First-principles data

Formula & Case & Theory & Remark & Result \\
\hline
thermal ALD of TaSi$_{2}$ on Si-terminated TaSi$_{2}$(10$\bar{1}$2) using Ta(N(CH$_{3}$)$_{2}$)5 followed by SiH$_{2}$Cl$_{2}$ & doses: 10 Pa for 2 s then 100 Pa for 10 s, with 5 s purges & a mean-field microkinetic model on RPBE//rev-vdW-DF2 (worse than guessing on published processes) & this model missed its lab check; the model has no sink for the precursor's carbon, so any that stays limits growth; no growth of TaSi2; that may be false, as this functional puts deposition too far uphill & net Si GPC at 400 °C 0.00 atoms/nm²; net Ta GPC at 400 °C 0.00 atoms/nm² \\
hydroxylated wurtzite ZnO(0001), with 5.6 bridging OH per nm² & surface Zn atom (bonded to 5 O; 1.0 Å below the adsorbate-free surface's top heavy atom; one of 2 alike) beside the adsorbed product of the step OH* + aniline → NHPh* + H2O, coverage 0.92 per nm² & r2SCAN on r2SCAN+rVV10 geometries & the slab has an unscreened polarization field; the product may have lower forms & atoms-in-molecules (AIM) charge on Zn in the ground state 1.38 e; Bader charge on core-ionised Zn, counting the hole's positive charge 1.96 e; CLS_max − CLS_min for Zn 2p3/2 over like atoms (initial state) 0.06 eV \\
noncentrosymmetric orthorhombic Pca2₁ polymorph of Hf$_{0.5}$Zr$_{0.5}$O$_{2}$ & (101) film at +2% biaxial strain, one quasi-random Hf16Zr16O64 cell, single domain, axis 1 the long one and 3 along the polarization as counted from fluorite & r2SCAN+rVV10 & - & electronic (clamped-ion) part of the piezoelectric coefficient e33 0.63 C/m2; internal-relaxation part of the piezoelectric stress coefficient e33 -2.20 C/m2; clamped-ion elastic modulus C33 427 GPa \\
the gas-phase dissociative ionization e⁻ + BH3(py) → BH3⁺ + pyridine + 2 e⁻ & py: pyridine & ωB97M-V//ωB97X-D3(BJ) & not checked against measurements & minimum energy thermochemically required for the reaction at 0 K 13.21 eV \\
gaseous GeH2(PMe3)⁻ & doublet, in loosely held pieces, anion of: dihydrido(trimethylphosphine)germanium & ωB97X-D3(BJ) & the ion is at best metastable & vibrational zero-point energy 3.395 eV \\
neutral C atom interacting with a neutral Zn atom in vacuum & lowest electronic state found, relative to the separate atoms & scalar-relativistic r2SCAN & not checked against measurements & pair potential V(r) at r = 0.9 Å 42.71 eV; pair potential V(r) at r = 1 Å 26.81 eV; pair potential V(r) at r = 1.1 Å 16.46 eV; pair potential V(r) at r = 1.2 Å 9.668 eV; pair potential V(r) at r = 1.3 Å 5.235 eV; pair potential V(r) at r = 1.4 Å 2.393 eV \\
the gas-phase reaction AlF3 + H2O → AlF2(OH) + HF & - & CCSD(T)//PBE0-D3(BJ) & not checked against measurements; the saddle lies below the separated products; the barrier from the reactants' complex may be much higher & single-step enthalpy of the transition state relative to separated reactants at 298 K 15.8 kJ/mol \\
a-In$_{2}$O$_{3}$ & In atom (bonded to 6 O at 2.11 to 2.48 Å), defect-free, quenched sample 2 & HSE06 on r2SCAN geometries & such values missed their lab check, which had only other elements; a learned potential made the glass & ¹¹⁵In quadrupole coupling C_Q (eQV_zz/h) 281 MHz \\